rhombohedral CaMgTi2O6 in R3, no. 146
functional: DFT-HSE06
net moment: 0.0 μB/atom

monoclinic Gd7LuNb8O32 in C2, no. 5
functional: DFT-HSE06
theoretical band gap: 5.2 eV

tetragonal CaLa2SnN in P4/mmm, no. 123
functional: r2SCAN+rVV10
shear modulus: 48 GPa
Young's modulus: 118 GPa

Cd2GeSiAs4 in I-4
functional: r2SCAN+rVV10
density: 5.34 g/cm³
energy above competing phases: 0 meV/atom
cohesive energy: 3.13 eV/atom

β-Al2Te3 in P21/c, no. 14
functional: an optimally tuned hybrid (PBE-based)
tuned share of exact exchange at short range: 41.4 %
spread of the Wannier function that it's tuned on: 3.11 Å²

trigonal Hf2Ti3N4 in P-3m1, no. 164, (10-13) surface
functional: r2SCAN+rVV10
work function: 3.0 eV

ZrBi in Cmcm
functional: r2SCAN, for its lowest face
surface energy: 0.68 J/m²
work function: 4.33 eV

monoclinic Ti6C3O2 in C2/m, no. 12
functional: DFT-r2SCAN
energy of formation: -1.7 eV/atom

Co23Rh24IrAs24 in Pm
functional: DFT-r2SCAN
volume: 13 Å³/atom

monoclinic HfSe3 in P21/m, no. 11
functional: DFT-HSE06
theoretical least direct gap: 1.37 eV

orthorhombic Na3Ba7Ir2 in Cmmm, no. 65
functional: DFT-r2SCAN
net moment: 0.0 μB/atom

MgGa2H8 in P-3m1
functional: r2SCAN+rVV10
net moment: 0.0 μB/atom

monoclinic MgSi16O32 in P2/m, no. 10
functional: DD-RSH-CAM
theoretical band gap: 5.2 eV

monoclinic Na3Fe3TiO8 in P2/m, no. 10
functional: r2SCAN+U
density: 4.04 g/cm³
energy above competing phases: 27 meV/atom

orthorhombic Mg2SnO4 in Imma, no. 74, (001) surface
functional: band alignment in G0W0 (on r2SCAN's bands)
remark: from the mean of two faces 0.4 eV apart; about 1.0 eV more on a face of like energy
ionisation energy by G0W0: 8.22 eV
electron affinity by G0W0: 3.93 eV

orthorhombic Sr4Pd3Ge in Pmm2, no. 25
functional: DFT-r2SCAN
shear modulus: 15 GPa
Young's modulus: 39 GPa

Zn2SiO4 phase III
functional: DFT-HSE06
energy of formation: -2.2 eV/atom
measured: Zn2SiO4 (willemite, R-3): formation enthalpy -1644 kJ/mol, or -2.434 eV/atom (298 K)

tetragonal Sr2HfO4 in P42/ncm, no. 138, (001) surface
functional: DFT-r2SCAN
ionization energy: 4.3 eV

Ca2InN in Cmcm, neutral In vacancy
functional: DFT (LDA)
change of the net moment by a vacancy: 0.00 μB

orthorhombic Sc5Si4 in Pnma, no. 62
functional: DFT-r2SCAN
density: 3.28 g/cm³
energy above competing phases: 21 meV/atom
cohesive energy: 5.13 eV/atom
states at Fermi level: 0.75 per eV per atom

trigonal HfZrO in P3m1, no. 156, (0001) surface
functional: DFT-r2SCAN
remark: on the first side of (0001), next to Zr
barrier to splitting adsorbed NH3 in r2SCAN: 0.50 eV
transition-state energy for splitting NH3 in r2SCAN: -0.205 eV
energy of NH3's fragments side by side in r2SCAN: -2.58 eV

tetragonal TlCu16B15Se32 in I-4, no. 82
functional: r2SCANh
energy of formation: -0.2 eV/atom

rhombohedral ScInSe2 in R-3m, no. 166
functional: r2SCAN+rVV10
volume: 25 Å³/atom

rhombohedral MgPdF6 in R-3, no. 148
functional: DFT-r2SCAN
energy of formation: -2.4 eV/atom